Computed values

| Formula | System | Method | Remark | Result |
|---|---|---|---|---|
| Si3N4 (amorphous, surface NH2: 4.3 nm⁻², surface NH: 4.3 nm⁻²) | etch step (*N)2SiF2 + H2O(g) → (*N)SiF2(OH) + *NH (H2O breaking the Si-N back bond; once the site has reacted with 1 HF), 1.16 nm² slab cell, reaction at the Si with starting bonds of 1.59 and 1.60 Å to F and 1.72 and 1.73 Å to N, of which the 1.72 Å one is cleaved | transition-state theory on rev-vdW-DF2//r²SCAN+rVV10 | r2SCAN+rVV10 missed its lab check on barriers; its edge-sharing tetrahedra may be unusually reactive; one patch of a glass that a learned potential made; one site of one small amorphous model; the surface is metastable, as it has a lower form | log10 of the rate of crossing the barrier in s⁻¹ (from the gas at 1 Torr, per free site, 25 °C) -14.5; log10 of the rate of crossing the barrier in s⁻¹ (from the gas at 1 Torr, per free site, 250 °C) -7.5; log10 of the rate of crossing the barrier in s⁻¹ (from the gas at 1 Torr, per free site, 600 °C) -3.6; log10 of the rate constant of crossing the barrier in s⁻¹ (from the adsorbed state, 25 °C) -13.4; log10 of the rate constant of crossing the barrier in s⁻¹ (from the adsorbed state, 250 °C) -2.5; log10 of the rate constant of crossing the barrier in s⁻¹ (from the adsorbed state, 600 °C) 3.3 |
| α-cristobalite SiO2(101) with 4.9 single silanols per nm² | etch step (*O)3Si(OH) + HCOOH(g) → (*O)2Si(OCHO)(OH) + *OH (HCOOH breaking the Si-O back bond), 1.63 nm² cell | transition-state theory on HSE06-D3(BJ)//r²SCAN+rVV10 with a CCSD(T) cluster correction | r2SCAN+rVV10 missed its lab check on barriers | log10 of the rate of crossing the barrier in s⁻¹ (from the gas at 1 Torr, per free site, 250 °C) -9.2; log10 of the rate of crossing the barrier in s⁻¹ (from the gas at 1 Torr, per free site, 600 °C) -5.3; log10 of the rate constant of crossing the barrier in s⁻¹ (from the adsorbed state, 25 °C) -16.9; log10 of the rate constant of crossing the barrier in s⁻¹ (from the adsorbed state, 250 °C) -4.5; log10 of the rate constant of crossing the barrier in s⁻¹ (from the adsorbed state, 600 °C) 2.1 |
| H-covered Si(001)-2×1 | reaction AsH3(g) + H* → AsH2* + H2(g) (exchange with a surface group; the two bonds swap partners) at a surface Ge atom next to Ge, surface supercell of 2.36 nm² | transition-state theory on HSE06-D3(BJ)//r²SCAN+rVV10 | not checked against measurements | log10 of the rate of crossing the barrier in s⁻¹ (from the gas at 1 Torr, per free site, 400 °C) -9.6; log10 of the rate of crossing the barrier in s⁻¹ (from the gas at 1 Torr, per free site, 600 °C) -6.6; log10 of the rate of crossing the barrier in s⁻¹ (from the gas at 1 Torr, per free site, 800 °C) -4.7; log10 of the rate of crossing the barrier in s⁻¹ (from the gas at 1 Torr, per free site, 1000 °C) -3.3; log10 of the rate constant of crossing the barrier in s⁻¹ (from the adsorbed state, 400 °C) -2.1; log10 of the rate constant of crossing the barrier in s⁻¹ (from the adsorbed state, 600 °C) 1.2 |
| F-covered Si(111) with one adatom bound to each topmost Si | etch step (*Si)3SiF + H2O(g) → (*Si)2SiF(OH) + *SiH (H2O breaking the Si-Si back bond), in-plane cell area of 1.15 nm² | transition-state theory on r²SCAN+rVV10 | this method missed its lab check on barriers | log10 of the rate of crossing the barrier in s⁻¹ (from the gas at 1 Torr, per free site, 25 °C) -15.7; log10 of the rate of crossing the barrier in s⁻¹ (from the gas at 1 Torr, per free site, 250 °C) -8.0; log10 of the rate of crossing the barrier in s⁻¹ (from the gas at 1 Torr, per free site, 600 °C) -3.8; log10 of the rate constant of crossing the barrier in s⁻¹ (from the adsorbed state, 25 °C) -10.2; log10 of the rate constant of crossing the barrier in s⁻¹ (from the adsorbed state, 250 °C) -1.0; log10 of the rate constant of crossing the barrier in s⁻¹ (from the adsorbed state, 600 °C) 4.0 |
| Ge(100)-(2×1):H with one H per dimer atom | etch step (*Ge)2(*GeH)GeH + MeOH(g) → (*Ge)2(*GeH)Ge(OCH3) + H2(g) (MeOH replacing H), in-plane cell area of 1.28 nm² | transition-state theory on HSE06-D3(BJ)//r²SCAN+rVV10 with a CCSD(T) cluster correction | r2SCAN+rVV10 missed its lab check on barriers | log10 of the rate of crossing the barrier in s⁻¹ (from the gas at 1 Torr, per free site, 25 °C) -25.3; log10 of the rate of crossing the barrier in s⁻¹ (from the gas at 1 Torr, per free site, 250 °C) -13.6; log10 of the rate of crossing the barrier in s⁻¹ (from the gas at 1 Torr, per free site, 600 °C) -7.2; log10 of the rate constant of crossing the barrier in s⁻¹ (from the adsorbed state, 25 °C) -19.8; log10 of the rate constant of crossing the barrier in s⁻¹ (from the adsorbed state, 250 °C) -6.5; log10 of the rate constant of crossing the barrier in s⁻¹ (from the adsorbed state, 600 °C) 0.6 |
| H-covered silicon (001) surface with 2×1 periodicity, apart from the reaction site, containing one C atom in the nearest like top-layer site not bonded to the reaction site | reaction SiH2Cl2(g) → SiH2Cl* + Cl* (dissociative adsorption) at the two atoms of one dimer (bare Si and bare Si), surface supercell of 2.36 nm² | transition-state theory on RPBE//r²SCAN+rVV10 | r2SCAN+rVV10 missed its lab check on barriers | log10 of the rate of crossing the barrier in s⁻¹ (from the gas at 1 Torr, per free site, 400 °C) -0.7; log10 of the rate of crossing the barrier in s⁻¹ (from the gas at 1 Torr, per free site, 600 °C) -0.2; log10 of the rate of crossing the barrier in s⁻¹ (from the gas at 1 Torr, per free site, 800 °C) 0.2; log10 of the rate of crossing the barrier in s⁻¹ (from the gas at 1 Torr, per free site, 1000 °C) 0.4 |
| GaF3(01-12) at its fivefold site | ligand transfer F* + SiCl2(CH3)2 → Cl* + SiFCl(CH3)2, which hands Cl to a top Ga atom (originally bonded to 5 F), 2.01 nm² cell | transition-state theory on RPBE//r²SCAN+rVV10 | r2SCAN+rVV10 missed its lab check on barriers | log10 of the rate of crossing the barrier in s⁻¹ (from the gas at 1 Torr, per free site, 150 °C) -10.1; log10 of the rate of crossing the barrier in s⁻¹ (from the gas at 1 Torr, per free site, 250 °C) -8.2; log10 of the rate of crossing the barrier in s⁻¹ (from the gas at 1 Torr, per free site, 350 °C) -6.9 |
| amorphous Al2O3 with 7.2 F/nm² | ligand transfer F* + SiCl4 → Cl* + SiFCl3, which hands Cl to a top Al atom (originally bonded to 2 O and 2 F), cell area 1.11 nm² | transition-state theory on ωB97M-V//r²SCAN+rVV10 | r2SCAN+rVV10 missed its lab check on barriers; one patch of a glass that a learned potential made; the surface is metastable, as it has a lower form | log10 of the rate of crossing the barrier in s⁻¹ (from the gas at 1 Torr, per free site, 150 °C) -1.4; log10 of the rate of crossing the barrier in s⁻¹ (from the gas at 1 Torr, per free site, 250 °C) -1.0; log10 of the rate of crossing the barrier in s⁻¹ (from the gas at 1 Torr, per free site, 350 °C) -0.6; log10 of the rate constant of crossing the barrier in s⁻¹ (from the adsorbed state, 150 °C) 3.5; log10 of the rate constant of crossing the barrier in s⁻¹ (from the adsorbed state, 250 °C) 5.0; log10 of the rate constant of crossing the barrier in s⁻¹ (from the adsorbed state, 350 °C) 6.1 |
| clean Si(001)-2×1 | reaction SiH4(g) → SiH3* + H* (dissociative adsorption; SiH3 goes to the P atom and H to the Si atom) at the two atoms of one dimer (bare Si and bare P), 2.36 nm² cell | transition-state theory on HSE06-D3(BJ)//r²SCAN+rVV10 | r2SCAN+rVV10 missed its lab check on barriers; its electronic state is in doubt | log10 of the rate of crossing the barrier in s⁻¹ (from the gas at 1 Torr, per free site, 400 °C) 1.8; log10 of the rate of crossing the barrier in s⁻¹ (from the gas at 1 Torr, per free site, 600 °C) 2.1; log10 of the rate of crossing the barrier in s⁻¹ (from the gas at 1 Torr, per free site, 800 °C) 2.4; log10 of the rate of crossing the barrier in s⁻¹ (from the gas at 1 Torr, per free site, 1000 °C) 2.6 |
| fluorinated (-111) facet of m-HfO2 carrying 18.3 F per square nanometre | ligand transfer F* + BCl3 → Cl* + BFCl2, which hands Cl to a top Hf atom (originally bonded to 5 F and 3 O; already with 1 Cl in place of as many F), cell area 1.31 nm² | transition-state theory on rev-vdW-DF2//r²SCAN+rVV10 | r2SCAN+rVV10 missed its lab check on barriers; a lower path may exist; a surface atom is also pulled from its site; the starting surface has a lower form; the surface is metastable, as it has a lower form | log10 of the rate of crossing the barrier in s⁻¹ (from the gas at 1 Torr, per free site, 150 °C) -5.9; log10 of the rate of crossing the barrier in s⁻¹ (from the gas at 1 Torr, per free site, 250 °C) -4.6; log10 of the rate of crossing the barrier in s⁻¹ (from the gas at 1 Torr, per free site, 350 °C) -3.6; log10 of the rate constant of crossing the barrier in s⁻¹ (from the adsorbed state, 150 °C) 1.7; log10 of the rate constant of crossing the barrier in s⁻¹ (from the adsorbed state, 250 °C) 3.6; log10 of the rate constant of crossing the barrier in s⁻¹ (from the adsorbed state, 350 °C) 4.8 |
| adsorbate-free GaAs(001)-β2(2×4) | reaction PH3(g) → PH2* + H* (dissociative adsorption) at the two atoms of one dimer (bare As and bare As), top dimer, 2.55 nm² surface cell | transition-state theory on rev-vdW-DF2//r²SCAN+rVV10 | r2SCAN+rVV10 missed its lab check on barriers | log10 of the rate of crossing the barrier in s⁻¹ (from the gas at 1 Torr, per free site, 400 °C) -4.1; log10 of the rate of crossing the barrier in s⁻¹ (from the gas at 1 Torr, per free site, 550 °C) -2.9; log10 of the rate of crossing the barrier in s⁻¹ (from the gas at 1 Torr, per free site, 700 °C) -2.0; log10 of the rate constant of crossing the barrier in s⁻¹ (from the adsorbed state, 400 °C) 2.0; log10 of the rate constant of crossing the barrier in s⁻¹ (from the adsorbed state, 550 °C) 3.9; log10 of the rate constant of crossing the barrier in s⁻¹ (from the adsorbed state, 700 °C) 5.2 |